Calculated properties

When an In atom (bonded to 4 O; to 5 O without the defect; 2.80 Å from the defect) at an O vacancy holding one H (charge +1; as H on metal; the missing O was bonded to 2 In, 1 Ga and 1 Zn; nearest metals Ga at 1.7 Å, In at 2.4 Å, Zn at 2.6 Å, In at 2.8 Å and Zn at 3.2 Å) in am-InGaZnO4 is calculated with r2SCAN (remark: such values missed their lab check, which had only other elements; a learned potential made the glass), the indium-115 quadrupolar coupling C_Q is -114 MHz and the asymmetry parameter η of the electric field gradient tensor is 0.81.